Simulation summary

formula & case & theory & remark & result \\
\hline
Al2O3(0001) (α phase, clean surface) & C atom (bonded to H and 2 C) of intact adsorbed thiophene, adsorbate coverage of 0.73 per nm² & r²SCAN ΔSCF on r²SCAN+rVV10 geometries & not checked against measurements & core-level C 1s binding-energy shift (relative to C bonded to H and 2 C in gaseous thiophene) 0.11 eV; initial-state part of the C 1s shift (relative to C bonded to H and 2 C in gaseous thiophene) 1.06 eV; final-state (screening) part of the C 1s shift (relative to C bonded to H and 2 C in gaseous thiophene) -0.95 eV \\
Ir(111)-(2×2) with 0.25 ML of O in fcc sites & C atom (bonded to O and 2 C) of intact adsorbed hexafluoroacetylacetone (enol), adsorbate coverage of 0.98 per nm² & r²SCAN ΔSCF on r²SCAN+rVV10 geometries & not checked against measurements; a bond of the surface opens & core-level C 1s binding-energy shift (relative to C bonded to O and 2 C in gaseous Hhfac, 1.23, 1.43 and 1.54 Å from its heavy neighbours, after adding the adsorbate-free surface's work function) -3.33 eV; initial-state part of the C 1s shift (relative to C bonded to O and 2 C in gaseous Hhfac, 1.23, 1.43 and 1.54 Å from its heavy neighbours, after adding the adsorbate-free surface's work function) 0.72 eV; final-state (screening) part of the C 1s shift (relative to C bonded to O and 2 C in gaseous Hhfac, 1.23, 1.43 and 1.54 Å from its heavy neighbours, after adding the adsorbate-free surface's work function) -4.05 eV \\
silanol-terminated SiO2 (α-cristobalite, (101) face) with 4.9 single ≡Si–OH sites per nm² & C atom (in C11H13Hf; bonded to 3 H and Hf) of the adsorbed product of the step O-H* + HfCp2Me2 → O-Hf(C5H5)2Me* + CH4, adsorbate coverage of 0.61 per nm² & PBEsol ΔSCF on r²SCAN+rVV10 geometries & not checked against measurements; the product may have lower forms & core-level C 1s binding-energy shift (relative to C bonded to 3 H and Hf in gaseous HfCp2Me2) 0.38 eV \\
TiN(111) with a complete O monolayer at the would-be N positions and 1/3 ML of H bound to O & C atom (in C6H16N, which has no bond to the surface; bonded to 3 H and C; one of 3 alike) of reacted NEt3 (turned into C6H16N (with H from the slab, with no bond to the surface)), adsorbate coverage of 1.08 per nm² & PBEsol ΔSCF on r²SCAN+rVV10 geometries & not checked against measurements; an idealized termination; other products may be lower; the hole is probably overscreened in this small cell; a charge-transfer final state, so the main line may lie higher & core-level C 1s binding-energy shift (relative to C bonded to 3 H and C in gaseous NEt3, after adding the adsorbate-free surface's work function) -0.46 eV \\
hydroxylated monoclinic HfO2(-111), with 2.3 terminal OH and 2.3 bridging OH per nm² & C atom (bonded to 3 H and Si; one of 3 alike) of intact adsorbed SiMe3(OMe), coverage 0.76 per nm² & PBEsol ΔSCF on r²SCAN+rVV10 geometries & not checked against measurements; at best metastable, as a reacted form is lower & core-level C 1s binding-energy shift (relative to C bonded to 3 H and Si in gaseous SiMe3(OMe)) -0.01 eV \\
Mo(110) with half a monolayer of O adsorbed at three-fold hollows in a (2×1) pattern & C atom (in C3H3N2; bonded to 2 N, and to 2 Mo of the surface) of reacted imidazole (split into C3H3N2 (on Mo) and H (on Mo)), adsorbate coverage of 0.89 per nm² & r²SCAN ΔSCF on r²SCAN+rVV10 geometries & not checked against measurements; other products may be lower & core-level C 1s binding-energy shift (relative to C bonded to H and 2 N in gaseous imidazole, after adding the adsorbate-free surface's work function) -1.68 eV; initial-state part of the C 1s shift (relative to C bonded to H and 2 N in gaseous imidazole, after adding the adsorbate-free surface's work function) 1.50 eV; final-state (screening) part of the C 1s shift (relative to C bonded to H and 2 N in gaseous imidazole, after adding the adsorbate-free surface's work function) -3.18 eV \\
bare RuAl(110) & C atom (bonded to H, 2 C and Ru; C-C 1.44 to 1.46 Å, C-Ru 2.12 Å; one of 2 alike) of intact adsorbed Ru(EtCp)2, coverage 1.00 per nm² & PBEsol ΔSCF on r²SCAN+rVV10 geometries & not checked against measurements; partly dissociated, with a bond stretched by over 18%; at best metastable, as a reacted form is lower & C 1s binding energy shift relative to C bonded to H, 2 C and Ru in gas-phase Ru(EtCp)2 (1.43, 1.43 and 2.18 Å from its heavy neighbors), with the adsorbate-free surface's work function added -0.83 eV \\
β-Si3N4(0001) surface with 6.0 NH2 and 6.0 NH groups per nm² & C atom (in C7H9Ru; bonded to H, 2 C and Ru; one of 4 alike) of the adsorbed product of the step N-H* + Ru(EtCp)2 → N-Ru(EtCp)* + EtCpH, adsorbate coverage of 0.67 per nm² & PBEsol ΔSCF on r²SCAN+rVV10 geometries & not checked against measurements; the product may have lower forms & core-level C 1s binding-energy shift (relative to C bonded to H, 2 C and Ru in gaseous Ru(EtCp)2, 1.43, 1.43 and 2.18 Å from its heavy neighbours) -1.21 eV \\
bare Cu(111) surface & C atom (bonded to H and 2 C; one of 3 alike) of intact adsorbed pyridine, adsorbate coverage of 1.14 per nm² & PBEsol ΔSCF on r²SCAN+rVV10 geometries & not checked against measurements; a charge-transfer final state, so the main line may lie higher & core-level C 1s binding-energy shift (relative to C bonded to H and 2 C in gaseous pyridine, 1.39 and 1.39 Å from its heavy neighbours, after adding the adsorbate-free surface's work function) -0.86 eV \\
dimerized Si(100) (2×1) fully covered by NH2/H pairs, one per dimer, with the NH2 groups in line along one side of the row & C atom (in C2H4O2; bonded to 3 H and C) of reacted acetic acid (inserted into a surface Si-Si bond), adsorbate coverage of 0.85 per nm² & HSE06 ΔSCF on r²SCAN+rVV10 geometries & not checked against measurements; other products may be lower & chemical shift ΔE_b of the carbon 1s binding energy relative to carbon bonded to 3 hydrogen atoms and to carbon in AcOH vapour -2.28 eV \\
bare Rh(111) surface & C atom (in C2H6N; bonded to 3 H and N; one of 2 alike) of the adsorbed product of the step Hf(NMe2)4 → Hf(NMe2)3* + NMe2*, adsorbate coverage of 1.01 per nm² & r²SCAN ΔSCF on r²SCAN+rVV10 geometries & not checked against measurements; the product may have lower forms & C 1s core-level shift relative to C bonded to 3 H and N in gas-phase Hf(NMe2)4 (adsorbate-free surface's work function added) -0.68 eV; initial-state shift ΔE_init(C 1s) relative to C bonded to 3 H and N in a free Hf(NMe2)4 molecule, corrected by adding the work function of the slab without adsorbate 1.80 eV; final-state (screening) part of the C 1s shift (relative to C bonded to 3 H and N in gaseous Hf(NMe2)4, after adding the adsorbate-free surface's work function) -2.48 eV \\
bare W(110) surface & C atom (in C8H24N4Ta; bonded to 3 H and N, and to W of the surface) of reacted Ta(NMe2)5 (split into C8H24N4Ta (on W) and C2H6N (on W)), adsorbate coverage of 0.88 per nm² & r²SCAN ΔSCF on r²SCAN+rVV10 geometries & not checked against measurements; other products may be lower & C 1s core-electron binding energy shift ΔCEBE relative to C with 3 H and N as bonded neighbours in Ta(NMe2)5 vapour, after adding the work function of the surface without the adsorbate -0.33 eV; initial-state part of the C 1s shift (relative to C bonded to 3 H and N in gaseous Ta(NMe2)5, after adding the adsorbate-free surface's work function) 2.35 eV; final-state (screening) part of the C 1s shift (relative to C bonded to 3 H and N in gaseous Ta(NMe2)5, after adding the adsorbate-free surface's work function) -2.68 eV \\
bare Al(111) surface & C atom (in C2H5Zn; bonded to 3 H and C) of reacted ZnEt2 (split into C2H5Zn (on Al) and C2H5 (on Al)), adsorbate coverage of 0.91 per nm² & PBEsol ΔSCF on r²SCAN+rVV10 geometries & not checked against measurements; other products may be lower; a charge-transfer final state, so the main line may lie higher & C 1s binding energy plus adsorbate-free surface work function, minus the 1s binding energy of C bonded to 3 H and C in gaseous diethylzinc -1.72 eV \\
Ru(0001) slab with H adatoms in threefold fcc sites at full monolayer coverage & C atom (in C6H19N2Si, which has no bond to the surface; bonded to 3 H and Si; C-Si 1.87 Å) of reacted SiMe2(NMe2)2 (turned into C6H19N2Si (with H from the slab, with no bond to the surface)), adsorbate coverage of 0.99 per nm² & PBEsol ΔSCF on r²SCAN+rVV10 geometries & not checked against measurements; other products may be lower; a charge-transfer final state, so the main line may lie higher & ΔBE(C 1s) vs. C bonded to 3 H and Si in Me2Si(NMe2)2(g) after adding Φ of the adsorbate-free surface 1.58 eV \\
4H-SiC/SiO2 heterostructure formed on the polar faces & C atom (bonded to 1 C at 1.37 Å and 2 Si at 1.79 to 1.80 Å; bonded to the added C; 3.3 Å into the 4H-SiC from the interface at the Si face (0001) of 4H-SiC) at interstitial C (charge 0; spin moment 2 μB; 4.2 Å into the 4H-SiC from the interface at the Si face (0001) of 4H-SiC) in a stack & HSE06 ΔSCF & atoms' shifts narrowly missed their lab check; one small model of the interface; the mean of any spin-split line & shift in the carbon 1s core-electron binding energy from its mean inside the pristine 4H-SiC -0.25 eV \\
clean amorphous InGaZnO4 & C atom (bonded to 2 H and C, and to Ga of the surface) of intact adsorbed C2H4, adsorbate coverage of 0.86 per nm² & PBEsol ΔSCF on r²SCAN+rVV10 geometries & not checked against measurements; one small patch, and a learned potential made the glass; a bond of the surface opens & chemical shift ΔE_b of the carbon 1s binding energy relative to carbon bonded to 2 hydrogen atoms and to carbon in C2H4 vapour -1.34 eV \\